DFT results

[rev-vdW-DF2] pristine (111) facet of Rh, ordered monolayer of the phosphonic acid C4H11O3P (R-PO(OH)2 → RPO3H* + ½ H2, R = butyl), 4.02 molecules per nm², 1 per cell: N_gauche in the tails = 0 per cell, number of adsorbate–surface bonds averaged over the molecules = 2 per molecule, average distance from the adsorbate's O to the surface Rh atoms it is bonded to = 2.13 angstrom